Computed values

dissociation of adsorbed CF2O into adsorbed CF2 and O on Co(0001) / harmonic transition-state theory on r²SCAN+rVV10//rev-vdW-DF2 (remark: the same calculation in rev-vdW-DF2 missed its lab check on barriers) / log10 of the forward rate constant in s⁻¹ (200 °C): 7.6 / log10 of the forward rate constant in s⁻¹ (300 °C): 8.6 / log10 of the forward rate constant in s⁻¹ (400 °C): 9.3 / log10 of the backward rate constant in s⁻¹ (300 °C, per site at unit coverages): 6.1 / log10 of the reaction probability per collision from the gas (300 °C): -3.2
dissociation of adsorbed BHF into adsorbed BF and H on Mo(111) / harmonic transition-state theory on optB88-vdW//rev-vdW-DF2 (remark: the same calculation in rev-vdW-DF2 missed its lab check on barriers) / log10 of the forward rate constant in s⁻¹ (200 °C): 11.9 / log10 of the forward rate constant in s⁻¹ (300 °C): 12.1 / log10 of the forward rate constant in s⁻¹ (400 °C): 12.3 / log10 of the backward rate constant in s⁻¹ (300 °C, per site at unit coverages): 9.0
the reaction PH* → H* + P* on Rh(111) / harmonic transition-state theory on rev-vdW-DF2 (remark: this method missed its lab check on barriers; the saddle is mainly another motion than the bond's breaking) / log10 of the forward rate constant in s⁻¹ (200 °C): 10.0 / log10 of the forward rate constant in s⁻¹ (300 °C): 10.6 / log10 of the forward rate constant in s⁻¹ (400 °C): 11.0 / log10 of the backward rate constant in s⁻¹ (300 °C, per site at unit coverages): 5.2
elementary step CHCHCHCHC* + O* → CCHCHCHC* + OH* on Ir(111) / harmonic transition-state theory on optB88-vdW//rev-vdW-DF2 (remark: the same calculation in rev-vdW-DF2 missed its lab check on barriers; a much lower path may exist) / log10 of the forward rate constant in s⁻¹ (200 °C, per site at unit coverages): -1.3 / log10 of the forward rate constant in s⁻¹ (300 °C, per site at unit coverages): 1.3 / log10 of the forward rate constant in s⁻¹ (400 °C, per site at unit coverages): 3.1 / log10 of the backward rate constant in s⁻¹ (300 °C, per site at unit coverages): 0.3
OH* dissociation to H* and O* on the Ni/Si-terminated NiSi(111) surface / harmonic transition-state theory on RPBE//rev-vdW-DF2 / log10 of the forward rate constant in s⁻¹ (200 °C): 1.8 / log10 of the forward rate constant in s⁻¹ (300 °C): 3.6 / log10 of the forward rate constant in s⁻¹ (400 °C): 4.9 / log10 of the backward rate constant in s⁻¹ (300 °C, per site at unit coverages): 0.8
reaction Ti(CH3)2Cp2* + H* → Ti(CH3)Cp2* + CH4* on Si-terminated C54-TiSi2(111) / harmonic transition-state theory on r²SCAN+rVV10//rev-vdW-DF2 (remark: the same calculation in rev-vdW-DF2 missed its lab check on barriers) / log10 of the forward rate constant in s⁻¹ (200 °C, per site at unit coverages): 2.4 / log10 of the forward rate constant in s⁻¹ (300 °C, per site at unit coverages): 4.2 / log10 of the forward rate constant in s⁻¹ (400 °C, per site at unit coverages): 5.4 / log10 of the backward rate constant in s⁻¹ (300 °C, per site at unit coverages): -5.9
the reaction CH* → C* + H* on Ru(10-15) / harmonic transition-state theory on RPBE//rev-vdW-DF2 / log10 of the forward rate constant in s⁻¹ (200 °C): 4.6 / log10 of the forward rate constant in s⁻¹ (300 °C): 6.1 / log10 of the forward rate constant in s⁻¹ (400 °C): 7.2 / log10 of the backward rate constant in s⁻¹ (300 °C, per site at unit coverages): 5.3
reaction Mo(NH3)* → Mo* + NH3* on Mo/N-terminated β-Mo2N(001) / harmonic transition-state theory on rev-vdW-DF2 (remark: this method missed its lab check on barriers) / log10 of the forward rate constant in s⁻¹ (200 °C): 4.5 / log10 of the forward rate constant in s⁻¹ (300 °C): 5.8 / log10 of the forward rate constant in s⁻¹ (400 °C): 6.8
reaction W(CH3C(CH2)(CH3)N)((CH3)3CN)(N(CH3)2)2* → W((CH3)3CN)(N(CH3)2)2* + CH3C(CH2)(CH3)N* on W(110) / harmonic transition-state theory on optB88-vdW//rev-vdW-DF2 (remark: the same calculation in rev-vdW-DF2 missed its lab check on barriers; no saddle, as the path falls straight to the products) / log10 of the forward rate constant in s⁻¹ (200 °C): 8.7 / log10 of the forward rate constant in s⁻¹ (300 °C): 9.5 / log10 of the forward rate constant in s⁻¹ (400 °C): 10.0 / log10 of the backward rate constant in s⁻¹ (300 °C, per site at unit coverages): -1.9
the reaction SiHF3* → SiHF2* + F* on Ni-terminated δ-Ni2Si(100) (axes b < a < c) / harmonic transition-state theory on optB88-vdW//rev-vdW-DF2 (remark: the same calculation in rev-vdW-DF2 missed its lab check on barriers; it probably has a faster way to split) / log10 of the forward rate constant in s⁻¹ (200 °C): 4.5 / log10 of the forward rate constant in s⁻¹ (300 °C): 6.0 / log10 of the forward rate constant in s⁻¹ (400 °C): 7.0 / log10 of the backward rate constant in s⁻¹ (300 °C, per site at unit coverages): 7.5 / log10 of the reaction probability per collision from the gas (300 °C): -1.9
F atom transfer from adsorbed SiF2N(CH3)2 to the Si-terminated TaSi2(10-12) surface, leaving SiFN(CH3)2* / harmonic transition-state theory on r²SCAN+rVV10//rev-vdW-DF2 (remark: the same calculation in rev-vdW-DF2 missed its lab check on barriers) / log10 of the forward rate constant in s⁻¹ (200 °C): -0.6 / log10 of the forward rate constant in s⁻¹ (300 °C): 1.8 / log10 of the forward rate constant in s⁻¹ (400 °C): 3.4 / log10 of the backward rate constant in s⁻¹ (300 °C, per site at unit coverages): 7.5
reaction Mo(N(CH3)2)4* → Mo(N(CH3)2)3* + N(CH3)2* on Si-terminated tetragonal MoSi2(112) / harmonic transition-state theory on rev-vdW-DF2 (remark: this method missed its lab check on barriers; the path may rise further; the barrier may be too low, as DFT didn't follow the whole path; only an estimate, as no saddle converged) / log10 of the forward rate constant in s⁻¹ (200 °C): 7.9 / log10 of the forward rate constant in s⁻¹ (300 °C): 8.7 / log10 of the forward rate constant in s⁻¹ (400 °C): 9.2 / log10 of the backward rate constant in s⁻¹ (300 °C, per site at unit coverages): -22.7 / log10 of the reaction probability per collision from the gas (300 °C): 0.0
the reaction AlH(CH3)2* + RhCl(PF3)2* → AlH(CH3)2Cl* + Rh(PF3)2* on Al/Rh-terminated RhAl(110) / harmonic transition-state theory on r²SCAN+rVV10//rev-vdW-DF2 (remark: the same calculation in rev-vdW-DF2 missed its lab check on barriers; a bond is so stretched that an adsorbate may be little more than its pieces; the barrier may be far too high, as the path may not begin at the reactant's lowest pose; only an estimate, as no saddle converged) / log10 of the forward rate constant in s⁻¹ (200 °C, per site at unit coverages): -5.4 / log10 of the forward rate constant in s⁻¹ (300 °C, per site at unit coverages): -2.5 / log10 of the forward rate constant in s⁻¹ (400 °C, per site at unit coverages): -0.5 / log10 of the backward rate constant in s⁻¹ (300 °C, per site at unit coverages): -9.9
dissociation of adsorbed CHC(O)CHO into adsorbed CHC(O)CO and H on Cu(111) / harmonic transition-state theory on r²SCAN+rVV10//rev-vdW-DF2 (remark: the same calculation in rev-vdW-DF2 missed its lab check on barriers) / log10 of the forward rate constant in s⁻¹ (200 °C): 3.7 / log10 of the forward rate constant in s⁻¹ (300 °C): 5.4 / log10 of the forward rate constant in s⁻¹ (400 °C): 6.6 / log10 of the backward rate constant in s⁻¹ (300 °C, per site at unit coverages): 8.8
the reaction CH2C(O)O* → CH2* + CO2* on Ni(111) / harmonic transition-state theory on rev-vdW-DF2 (remark: this method missed its lab check on barriers) / log10 of the forward rate constant in s⁻¹ (200 °C): 7.4 / log10 of the forward rate constant in s⁻¹ (300 °C): 8.5 / log10 of the forward rate constant in s⁻¹ (400 °C): 9.2 / log10 of the backward rate constant in s⁻¹ (300 °C, per site at unit coverages): 5.8
reaction RuCp2* → Ru(Cp)* + (Cp)* on Al-terminated RuAl(100) / harmonic transition-state theory on rev-vdW-DF2 (remark: this method missed its lab check on barriers; the saddle is mainly another motion than the bond's breaking) / log10 of the forward rate constant in s⁻¹ (200 °C): -4.8 / log10 of the forward rate constant in s⁻¹ (300 °C): -1.9 / log10 of the forward rate constant in s⁻¹ (400 °C): 0.1 / log10 of the backward rate constant in s⁻¹ (300 °C, per site at unit coverages): -19.7 / log10 of the reaction probability per collision from the gas (300 °C): -13.3
ALD surface step NH3* + F* → NH2* + HF* on the Al-terminated γ-TiAl(110) slab / harmonic transition-state theory on rev-vdW-DF2 (remark: this method missed its lab check on barriers; a lower minimum lies just before the saddle) / log10 of the forward rate constant in s⁻¹ (200 °C, per site at unit coverages): -3.0 / log10 of the forward rate constant in s⁻¹ (300 °C, per site at unit coverages): -0.3 / log10 of the forward rate constant in s⁻¹ (400 °C, per site at unit coverages): 1.6
the reaction Al(iPr-amd)(CH3)2* → Al(iPr-amd)(CH3)* + CH3* on Al/Co-terminated CoAl(110), iPr-amd: N,N'-diisopropylacetamidinate / harmonic transition-state theory on RPBE//rev-vdW-DF2 (remark: the reactant is unbound in this method, so this means little) / log10 of the forward rate constant in s⁻¹ (200 °C): 11.4 / log10 of the forward rate constant in s⁻¹ (300 °C): 11.6 / log10 of the forward rate constant in s⁻¹ (400 °C): 11.8